We ran rev-vdW-DF2 on CCCHCHCC on Si/Ti-terminated Ti5Si3(0001) (remark: the program warned about an electronic state) and found that its d_min(C–Ti), adsorbate C to surface Ti is 1.98 Å, its d_min(C–Si), adsorbate C to surface Si is 1.84 Å, its longest C-C bond length in the adsorbate is 1.45 Å and its r_max(C–H), adsorbate-internal bonds is 1.10 Å.